First-principles data

Ag-Ru compound Ag3Ru4 (R-3m, No. 166), +2% (0001) biaxial strain, out-of-plane dimension fixed / PET-MAD-S 1.6 (machine-learned potential) / energy relative to the unstrained cell 18.18 meV/atom / mean in-plane stress, positive in tension 9.178 GPa
Sn6GeSi5 (P3m1), +1.5% biaxial strain in the (11-20) plane, other dimensions held / GFN1-xTB (tight binding) / energy relative to the unstrained cell 5.634 meV/atom / mean in-plane stress, positive in tension 2.150 GPa
strontium calcium magnesium chloride (Sr2CaMgCl8) (Cmmm, No. 65), +2% (100) biaxial strain / DFT-r2SCAN / energy relative to the unstrained cell 4.428 meV/atom / mean in-plane stress, positive in tension 1.331 GPa
strontium silver sulfide (SrAg2S2) (I41/amd, No. 141), +1.5% [100] uniaxial strain / SevenNet-0 (machine-learned potential) / energy relative to the unstrained cell 0.642 meV/atom / uniaxial stress, positive in tension 0.549 GPa
Ag-Co compound AgCo4 (I4/m, No. 87), -3% (001) biaxial strain / DFT-PBEsol / energy relative to the unstrained cell 15.31 meV/atom / mean in-plane stress, positive in tension -7.537 GPa
NiAs-type magnesium telluride, -0.5% [1-100] uniaxial strain / MACE-MPA-0+D3(BJ) (machine-learned potential) / energy relative to the unstrained cell 0.128 meV/atom / uniaxial stress, positive in tension -0.330 GPa
PdHF6 (C2/m), +1.5% biaxial strain in the (001) plane, other dimensions held / r²SCAN+D3(BJ) / energy relative to the unstrained cell -0.385 meV/atom / mean in-plane stress, positive in tension 0.635 GPa
SnSeTe, nanosheet, biaxially strained in plane by +1% / DFT (LDA) / energy relative to the unstrained cell 0.552 meV/atom / mean in-plane stress, positive in tension 0.665 N/m